| Compound | Symmetry | System | Theory | Remark | Result |
|---|---|---|---|---|---|
| beta-Si3N4 | P63/m | interstitial B, charge +1 | r2SCAN | - | on-site IFC of B (softest axis) 9.1 eV/Å²; intermediate principal on-site spring constant k_mid of boron 22.3 eV/Å²; on-site force constant of B along the stiffest direction 40.9 eV/Å² |
| hydroxylated (101) surface of α-cristobalite SiO₂ with 4.9 single silanol groups nm⁻² | - | etch step (*O)3Si(OH) + H2O(g) + H2O(g) → (*O)2Si(OH)2 + *OH + H2O(g) (H2O breaking the Si-O back bond, with a second H2O as the proton's relay), periodic surface cell, 1.63 nm² in area | r2SCAN+rVV10 | - | zero-point vibrational energy correction to the barrier from the adsorbed state -0.10 eV; zero-point correction to the apparent activation barrier, measured from the separated reactants 0.15 eV; ZPE correction to the co-adsorption energy of the two molecules in the pre-reaction state 0.25 eV; ΔZPE of reaction (separated reactants → separated products) 0.11 eV |
| amorphous InGaZnO4 of low density (4.75 g/cm³) | - | Zn atom (bonded to 4 O; 3.84 Å from the defect) at interstitial H (charge -1; as a hydroxyl; nearest metals Ga at 2.6 Å, In at 2.9 Å, In at 3.0 Å, Ga at 3.8 Å and Zn at 3.8 Å) | r2SCAN | not checked against measurements; a learned potential made the glass; metals trap two of the electrons, and in HSE06 such forms are almost never as stable as charge +1; without the cell's charged background, about 0.2 eV higher per unit of positive charge; with the core hole its sign may differ | initial-state Zn 1s core-level shift (CLS) from the mean Zn binding energy in the defect-free film -0.24 eV; initial-state chemical shift of the Zn 1s XPS binding energy from the same atom's defect-free value -0.09 eV |
| bare TiN(100) | - | surface Ti atom (bonded to 5 N, and to N of the adsorbate; 0.1 Å below the adsorbate-free surface's top heavy atom; one of 2 alike) beside intact adsorbed SiMe2(NMe2)2, coverage 0.86 per nm² | PBEsol ΔSCF on r2SCAN+rVV10 geometries | its lab check passed, but had no case like this; the hole is probably overscreened in this small cell | XPS chemical shift of Ti 2p3/2 from the substrate component 0.13 eV |
| reaction Ru(CH3C(O)CHC(CH2)O)(acac)2* → Ru(acac)2* + CH3C(O)CHC(CH2)O* on Ru(0001) | - | acac: acetylacetonate | harmonic transition-state theory on optB88-vdW//rev-vdW-DF2 | the same calculation in rev-vdW-DF2 missed its lab check on barriers; close to its periodic image, so may depend on the cell's size; the barrier may be too low, as DFT didn't follow the whole path | log10 of the forward rate constant in s⁻¹ at 200 °C 7.3; log10 of the forward rate constant in s⁻¹ at 300 °C 8.3; log10 of the forward rate constant in s⁻¹ at 400 °C 9.1; base-10 logarithm of the per-site reverse rate constant in s⁻¹ at 300 °C and unit coverages 5.5 |
| amorphous multicomponent oxide with In, Ga and Zn cations in a mole ratio of 1:3:2 | - | O atom (bonded to 2 Ga and 1 Zn; 3.09 Å from the defect) at an O vacancy holding one H (charge +1; as H on metal; the missing O was bonded to 3 Ga; nearest metals Ga at 1.7 Å, Ga at 1.9 Å, Ga at 2.0 Å, Zn at 3.5 Å and Zn at 3.5 Å) | r2SCAN | such values missed their lab check; a learned potential made the glass | NQCC C_Q for ¹⁷O 6.54 MHz; ηQ 0.10 |
| oxygen-vacancy–fluorine complex near the amorphous SiO₂/amorphous InGaZnO₄ interface (model no. 2) | - | at a depth of 3.2 Å in amorphous InGaZnO₄ from interface 1 | r2SCAN | one site in one model; a nearby site is lower; a lower state of another sort isn't counted; a lower structure may be missing; includes a wider rearrangement of the stack; not checked against measurements | DFT reaction energy of passivation against F₂ molecules, EF at mid-gap in amorphous InGaZnO₄ (negative values exothermic) -5.30 eV; DFT reaction energy of HF passivation with 1/2 H₂ by-product, EF at mid-gap in amorphous InGaZnO₄ (negative values exothermic) -2.48 eV |
| CH₃NH* → CH₃N* + H* on the Si-terminated NbSi₂(101̄2) surface | - | - | rev-vdW-DF2 | - | d(N–H) at the transition state for the bond being cleaved 1.50 Å; ν_imag of the transition state (magnitude, slab frozen) 1238 cm^-1; q_Bader(ads) at the TS -1.17 e; ZPE correction to Ea,fwd -0.24 eV |